According to r²SCAN+rVV10, the tin telluride Sn2Te3 (space group Pnma, #62) has a nearest neighbours (Te–Te) of 2.83 Å and a nearest neighbours (Sn–Te) of 3.01 Å.
At the r²SCAN+rVV10 level, the rubidium protactinium plutonium telluride Rb3PaPu2Te6 (space group C2/m, #12) shows a nearest neighbours (Pa–Te) of 3.12 Å, a nearest neighbours (Pu–Te) of 3.20 Å and a nearest neighbours (Rb–Te) of 3.61 Å.
According to r²SCAN+U, Na4MnTeO6 (space group C2) has a nearest neighbours (Te–O) of 1.95 Å, a nearest neighbours (Mn–O) of 2.20 Å and a nearest neighbours (Na–O) of 2.29 Å.
At the r²SCAN+rVV10 level, C19H16BrNO (space group P21, #4) shows a nearest neighbours (H–N) of 1.02 Å, a nearest neighbours (C–H) of 1.08 Å, a nearest neighbours (C–O) of 1.23 Å, a nearest neighbours (C–N) of 1.37 Å, a nearest neighbours (C–C) of 1.38 Å and a nearest neighbours (C–Br) of 1.90 Å.
According to r²SCAN+rVV10, the mercury hafnium sulfide HgHfS2 (space group R3m, #160) has a nearest neighbours (Hf–S) of 2.54 Å and a nearest neighbours (Hg–S) of 3.56 Å.
According to r²SCAN+U, CaNpO2(SeO3)2 (space group P-1) has a nearest neighbours (Se–O) of 1.67 Å, a nearest neighbours (Np–O) of 1.76 Å and a nearest neighbours (Ca–O) of 2.32 Å.
According to r²SCAN, intermetallic Nb6VW2 (space group C2/m, #12) has a nearest neighbours (V–W) of 2.71 Å, a nearest neighbours (Nb–Nb) of 2.72 Å and a nearest neighbours (Nb–W) of 2.76 Å.
At the r²SCAN level, BaH2Te2O8 (space group P21/c, #14) shows a nearest neighbours (H–O) of 0.99 Å, a nearest neighbours (Te–O) of 1.82 Å and a nearest neighbours (Ba–O) of 2.69 Å.
According to r²SCAN+rVV10, PdTeIBr (space group P-1, #2) has a nearest neighbours (Pd–Te) of 2.60 Å, a nearest neighbours (Te–Br) of 2.66 Å and a nearest neighbours (Pd–I) of 2.73 Å.
At the r²SCAN level, K2Sb4O7 (space group C2/c, #15) shows a nearest neighbours (Sb–O) of 1.96 Å and a nearest neighbours (K–O) of 2.64 Å.
According to r²SCAN, La3Si2O (space group C2/c, #15) has a nearest neighbours (La–O) of 2.25 Å and a nearest neighbours (Si–Si) of 2.43 Å.
At the r²SCAN+rVV10 level, Ge2SiF8 (space group C2/m, #12) shows a nearest neighbours (Si–F) of 1.69 Å and a nearest neighbours (Ge–F) of 1.87 Å.
According to r²SCAN, the barium copper titanium oxide Ba4Cu3TiO9 (space group Pm-3n, #223) has a nearest neighbours (Cu–O) of 1.94 Å, a nearest neighbours (Ti–O) of 2.00 Å and a nearest neighbours (Ba–O) of 2.78 Å.
According to r²SCAN+rVV10, C5H8N2O (space group P-1, #2) has a nearest neighbours (H–N) of 1.01 Å, a nearest neighbours (C–H) of 1.09 Å, a nearest neighbours (C–N) of 1.15 Å, a nearest neighbours (C–O) of 1.23 Å and a nearest neighbours (C–C) of 1.46 Å.
At the r²SCAN level, CeRhPbH2 (space group P63/mmc) shows a nearest neighbours (Rh–H) of 1.69 Å, a nearest neighbours (Pb–H) of 2.47 Å and a nearest neighbours (Ce–H) of 2.73 Å.
At the r²SCAN level, NaPaGeO5 (space group C2/c) shows a nearest neighbours (Ge–O) of 1.75 Å, a nearest neighbours (Pa–O) of 2.13 Å and a nearest neighbours (Na–O) of 2.34 Å.
According to r²SCAN+rVV10, the sodium thallium chloride NaTlCl2 (space group R-3m, #166) has a nearest neighbours (Na–Cl) of 2.81 Å and a nearest neighbours (Tl–Cl) of 3.17 Å.
According to r²SCAN, the barium lanthanum neptunium oxide BaLaNpO6 (space group P-31c, #163) has a nearest neighbours (Np–O) of 2.02 Å, a nearest neighbours (La–O) of 2.41 Å and a nearest neighbours (Ba–O) of 2.73 Å.
According to r²SCAN, intermetallic Li6Eu5Sn9 (space group Cmcm, #63) has a nearest neighbours (Li–Sn) of 2.78 Å, a nearest neighbours (Li–Eu) of 3.28 Å and a nearest neighbours (Eu–Sn) of 3.32 Å.
At the r²SCAN level, intermetallic Y3Ga7Al2 (space group Cmmm, #65) shows a nearest neighbours (Ga–Ga) of 2.41 Å, a nearest neighbours (Ga–Al) of 2.44 Å and a nearest neighbours (Y–Ga) of 2.96 Å.
At the r²SCAN+rVV10 level, the sodium bismuth telluride Na8Bi2Te (space group Immm, #71) shows a nearest neighbours (Na–Te) of 3.11 Å, a nearest neighbours (Na–Na) of 3.15 Å and a nearest neighbours (Na–Bi) of 3.21 Å.
At the r²SCAN level, intermetallic Sc4FePt3 (space group P4/mmm, #123) shows a nearest neighbours (Sc–Fe) of 2.80 Å and a nearest neighbours (Sc–Pt) of 2.81 Å.
At the r²SCAN+U level, NiCaSi2O6 (space group C2/c, #15) shows a nearest neighbours (Si–O) of 1.59 Å, a nearest neighbours (Ni–O) of 2.06 Å and a nearest neighbours (Ca–O) of 2.33 Å.
At the r²SCAN+rVV10 level, the calcium cerium thorium phosphide Ca3CeTh2P6 (space group C2/m, #12) shows a nearest neighbours (Ce–P) of 2.86 Å, a nearest neighbours (Th–P) of 2.89 Å and a nearest neighbours (Ca–P) of 2.97 Å.
At the r²SCAN+U level, CuCdSnO4 (space group Imma) shows a nearest neighbours (Cu–O) of 2.01 Å, a nearest neighbours (Sn–O) of 2.07 Å and a nearest neighbours (Cd–O) of 2.17 Å.
At the r²SCAN+rVV10 level, ordered Ba0.5Ca0.5Te (space group Pmmn, #59) shows a nearest neighbours (Ca–Te) of 3.17 Å and a nearest neighbours (Ba–Te) of 3.39 Å.
According to r²SCAN+rVV10, Pb2Br3F (space group C2/m, #12) has a nearest neighbours (Pb–F) of 2.48 Å and a nearest neighbours (Pb–Br) of 2.95 Å.
According to r²SCAN+rVV10, ordered TlSr0.5Ca0.5Cl3 (space group R3, #146) has a nearest neighbours (Ca–Cl) of 2.70 Å, a nearest neighbours (Sr–Cl) of 2.84 Å and a nearest neighbours (Tl–Cl) of 3.17 Å.
At the r²SCAN+rVV10 level, Na3BiPu2Te6 (space group C2/m) shows a nearest neighbours (Bi–Te) of 3.14 Å, a nearest neighbours (Pu–Te) of 3.15 Å and a nearest neighbours (Na–Te) of 3.21 Å.
At the r²SCAN level, BaSr5Ag (space group P21/m) shows a nearest neighbours (Sr–Ag) of 3.26 Å, a nearest neighbours (Sr–Sr) of 3.92 Å and a nearest neighbours (Ba–Sr) of 3.99 Å.
According to r²SCAN+rVV10, Tl2PtRh2Se6 (space group C2/m) has a nearest neighbours (Rh–Se) of 2.50 Å, a nearest neighbours (Pt–Se) of 2.52 Å and a nearest neighbours (Tl–Se) of 3.18 Å.
According to r²SCAN+rVV10, Pu2I3F (space group C2/m, #12) has a nearest neighbours (Pu–F) of 2.39 Å and a nearest neighbours (Pu–I) of 3.19 Å.